DFT results

(100) SnGe₂ surface (space group C2/m, no. 12), 18.9 Å thick hydrogen-passivated film; DFT (PBEsol); work function 4.3 eV
(100) Fe₂Co₂Ni surface (space group I4mm, no. 107), slab thickness = 3.7 Å; DFT (r2SCAN); work function 4.0 eV
(100) SrMg₂PtGe surface (space group I4mm, no. 107), slab thickness = 4.4 Å; optB86b-vdW; work function 2.8 eV
HfTaSe (space group P4/nmm, no. 129), nanosheet, 1 layer thick; HSE03; work function 4.0 eV
Sc4HfRu (space group P4/mmm), (110) surface, 9.0 Å film; hybrid DFT (HSE06); work function 3.4 eV
(11-20) SrMgGa₄ surface (space group P-6m2, no. 187), slab thickness = 6.6 Å; HISS; work function 3.4 eV
(110) CoAgCu₄ surface (space group P4mm, no. 99), slab thickness = 7.3 Å; DFT (r2SCAN); work function 4.4 eV
FeRh2Al8, (001) film, about 11 Å thick (on the ordered crystal's own axes), with Ga for the outermost Al; DFT (PBEsol); work function 4.5 eV